Computed values

Ge1 Si3 in No. 115, titanium substituting for germanium (Ti_Ge), an ordered alloy
functional: DD-RSH-CAM
remark: this method missed its lab check on levels
zero phonon line (hole capture at charge -1): 0.67 eV
relaxation energy (hole capture at charge -1): 0.05 eV
emission peak if radiative (hole capture at charge -1): 0.62 eV
emission width at 300 K (hole capture at charge -1): 0.12 eV

Mg1 Se4 Zn3 in No. 215, sodium substituting for zinc (Na_Zn), an ordered alloy
functional: r2SCAN with HSE06 band edges + a polaron self-interaction correction
remark: this method missed its lab check on levels
zero phonon line (electron capture at charge 0): 2.11 eV
relaxation energy (electron capture at charge 0): 0.34 eV
mean phonon energy (electron capture at charge 0): 24 meV
lower bound on the Huang Rhys factor (electron capture at charge 0): 13.7
classical barrier to nonradiative capture (electron capture at charge 0): 2.35 eV
emission width at 300 K (electron capture at charge 0): 0.32 eV

luzonite Ga3AlAs4, lead substituting for gallium (Pb_Ga), an ordered alloy
functional: DD-RSH-CAM
remark: this method missed its lab check on levels
zero phonon line (hole capture at charge 0): 1.43 eV
relaxation energy (hole capture at charge 0): 0.16 eV
mean phonon energy (hole capture at charge 0): 28 meV
lower bound on the Huang Rhys factor (hole capture at charge 0): 5.7
classical barrier to nonradiative capture (hole capture at charge 0): 2.56 eV
emission peak if radiative (hole capture at charge 0): 1.27 eV

wurtzite BeO, platinum substituting for beryllium (Pt_Be)
functional: DFT-HSE06
zero phonon line (electron capture at charge 0): 4.95 eV
relaxation energy (electron capture at charge 0): 1.95 eV
mean phonon energy (electron capture at charge 0): 76 meV
lower bound on the Huang Rhys factor (electron capture at charge 0): 25.7
classical barrier to nonradiative capture (electron capture at charge 0): 1.16 eV
emission peak if radiative (electron capture at charge 0): 3.00 eV